1. C2H6Zn (P21/c): HSE06+BSE E_b (lowest direct exciton) 1.400 eV, E_opt (first bright exciton) 4.639 eV, 589 nm refractive index with excitonic contributions included 1.832